Within TASK, an In vacancy with added H near the interface of amorphous Al2O3 on amorphous In3GaZn2O8 (2.3 Å into the amorphous In3GaZn2O8 from interface 1) (remark: one site in one model; the glass itself may hold the carrier; the defect moves or rebonds away from this site; includes a wider rearrangement of the stack; the same calculation in HSE06 missed its lab check) is found to have a transition level above valence band of amorphous In3GaZn2O8 (0/-2) of 0.59 eV.
Within HISS, V_In with added H near the a-HfO2/a-In3GaZn2O8 interface (3.2 Å deep in a-In3GaZn2O8, measured from interface 1) (remark: one site in one model; includes a wider rearrangement of the stack; the same calculation in HSE06 missed its lab check) is found to have a transition level above valence band of amorphous In3GaZn2O8 (+2/+1) of 1.10 eV and a transition level above valence band of amorphous In3GaZn2O8 (+1/0) of 1.29 eV.